First-principles data

compound	symmetry	method	result
Sr3Cu2Ga4	No. 12	r2SCAN	electric field gradient Vzz at Cu 5.68 ×10²¹ V/m²; EFG asymmetry (Cu) 0.28; magnitude of CQ(Cu) 30.2 MHz; highest pure quadrupole resonance frequency of copper 15.3 MHz
Pd6PtIn2	No. 69	r2SCAN	electric field gradient Vzz at Pt 6.98 ×10²¹ V/m²; EFG asymmetry (Pt) 0.87